Simulation summary

When a vacuum-separated ZrO2 (112) slab containing 10 cation planes and constructed from the tetragonal structure (space group P42/nmc) (orientation given in the axes of a 3.6 × 3.6 × 5.2 Å cell, both faces clean) is calculated with r2SCAN+rVV10 (remark: this method missed its lab check), the (d_1,2 − d_bulk)/d_bulk for cation planes numbered from the surface (mean over both sides of the slab) is -16.2 %, the (d_2,3 − d_bulk)/d_bulk for cation planes numbered from the surface (mean over both sides of the slab) is 9.9 %, the (d_3,4 − d_bulk)/d_bulk for cation planes numbered from the surface (mean over both sides of the slab) is -1.5 %, the (d_4,5 − d_bulk)/d_bulk for cation planes numbered from the surface (mean over both sides of the slab) is 0.3 % and the (d_5,6 − d_bulk)/d_bulk for cation planes numbered from the surface (mean over both sides of the slab) is 0.1 %.
We ran r2SCAN+rVV10 on a free-standing HfO2 slab (parent phase: polar orthorhombic Pca21, orientation: (010), cation layers: 6) (polar axis ∥ c, surface O-to-F exchange (2 F per O) at a coverage of 1 exchanged O per 26 Å² on each face) (remark: not checked against measurements) and found that its (d_1,2 − d_bulk)/d_bulk for cation planes numbered from the surface (mean over both sides of the slab) is -0.6 %, its (d_2,3 − d_bulk)/d_bulk for cation planes numbered from the surface (mean over both sides of the slab) is 0.1 % and its (d_3,4 − d_bulk)/d_bulk for cation planes numbered from the surface (mean over both sides of the slab) is -0.5 %.